DFT results

ωB97M-V//r2SCAN+rVV10 run on a-SiO2 (4.1 OH/nm²), reaction O-H* + MoCp2H2 → O-MoH(C5H5)2* + H2 (MoCp2H2 = bis(cyclopentadienyl)dihydridomolybdenum), supercell area of 1.45 nm² (remark: r2SCAN+rVV10 missed its lab check on barriers; a higher saddle may lie on the way; one patch of a glass that a learned potential made; the reference surface relaxed to a lower form; the slab has a lower form; the surface rearranged as it relaxed) finished: transition-state energy (relative to the separated reactants) = 0.20 eV